DFT results

When InAl2NP2 [I-4m2] is calculated with MACE-MPA-0+D3(BJ) (machine-learned potential), the softest optical mode frequency at q = 0 (negative if unstable) is 75.03 cm⁻¹.
We ran PET-MAD-S 1.6 (machine-learned potential) on Ti3MoRh [Cmcm] and found that its softest optical mode frequency at q = 0 (negative if unstable) is 112.4 cm⁻¹.
When Ca2CdAsSb [Cmc2_1, No. 36] is calculated with GGA-PBEsol, the softest optical mode frequency at q = 0 (negative if unstable) is 52.53 cm⁻¹.
We ran GGA-PBEsol on MnIr2Al4 [R-3m, No. 166] and found that its softest optical mode frequency at q = 0 (negative if unstable) is 84.21 cm⁻¹.
We ran rVV10 on ZrTi2SnSe8 [C2/m, No. 12] and found that its softest optical mode frequency at q = 0 (negative if unstable) is -77.23 cm⁻¹.
When V2Mo2Al3 [R-3m, No. 166] is calculated with GGA-PBEsol, the softest optical mode frequency at q = 0 (negative if unstable) is 139.5 cm⁻¹.
When Ti3PdNi2 [P4/mmm] is calculated with EAM (force field) (remark: doubtful: it relaxed to a cell whose proportions differ from the given one's by over 8%), the softest optical mode frequency at q = 0 (negative if unstable) is 104.2 cm⁻¹.
We ran PET-OMat-S (machine-learned potential) on TiPdNiAu [I-4m2, No. 119] and found that its softest optical mode frequency at q = 0 (negative if unstable) is 141.0 cm⁻¹.
When AgIn8 [I4/mmm, No. 139] is calculated with GGA-PBEsol, the softest optical mode frequency at q = 0 (negative if unstable) is 27.81 cm⁻¹.
When Cu2ZnSiS3Se [Cm, No. 8] is calculated with GGA-PBEsol, the softest optical mode frequency at q = 0 (negative if unstable) is 74.99 cm⁻¹.
When Cu2HgIn2S5 [Cm, No. 8] is calculated with MACE-MPA-0 (machine-learned potential), the softest optical mode frequency at q = 0 (negative if unstable) is 31.09 cm⁻¹.
We ran MACE-MPA-0 (machine-learned potential) on NbPtCu [P-6m2, No. 187] and found that its softest optical mode frequency at q = 0 (negative if unstable) is 61.51 cm⁻¹.
When RhNi3Se8 [P-3m1, No. 164] is calculated with rVV10, the softest optical mode frequency at q = 0 (negative if unstable) is 98.00 cm⁻¹.
We ran GGA-PBEsol on HfZr2NbN4 [R-3m, No. 166] and found that its softest optical mode frequency at q = 0 (negative if unstable) is 110.3 cm⁻¹.
We ran PET-OMat-S (machine-learned potential) on Au3In3Sn [R-3, No. 148] and found that its softest optical mode frequency at q = 0 (negative if unstable) is 25.77 cm⁻¹.
When Mg3La4Y [P4/mmm, No. 123] is calculated with GGA-PBEsol, the softest optical mode frequency at q = 0 (negative if unstable) is 48.65 cm⁻¹.
We ran PET-MAD-S 1.6 (machine-learned potential) on NbPdZn2 [P4/mmm] and found that its softest optical mode frequency at q = 0 (negative if unstable) is 110.8 cm⁻¹.
We ran GGA-PBEsol on YIr3 [C2/m, No. 12] and found that its softest optical mode frequency at q = 0 (negative if unstable) is 31.68 cm⁻¹.
We ran GGA-PBEsol on V2HfMoO8 [Cmm2, No. 35] and found that its softest optical mode frequency at q = 0 (negative if unstable) is 108.1 cm⁻¹.
When Cs2MgBr4 [I4/mmm, No. 139] is calculated with PET-MAD-S 1.6 (machine-learned potential), the softest optical mode frequency at q = 0 (negative if unstable) is 41.91 cm⁻¹.
When Cd3Zn2SeTe4 [R3m, No. 160] is calculated with Stillinger-Weber (force field), the softest optical mode frequency at q = 0 (negative if unstable) is 29.62 cm⁻¹.
When InGaAl3P5 [Imm2] is calculated with GGA-PBEsol, the softest optical mode frequency at q = 0 (negative if unstable) is 63.67 cm⁻¹.
We ran PET-OMAD-S (machine-learned potential) on CaMgGa2 [Fm-3m, No. 225] and found that its softest optical mode frequency at q = 0 (negative if unstable) is 99.91 cm⁻¹.
When RbLiRhF6 [P312] is calculated with SevenNet-0+D3(BJ) (machine-learned potential), the softest optical mode frequency at q = 0 (negative if unstable) is 59.90 cm⁻¹.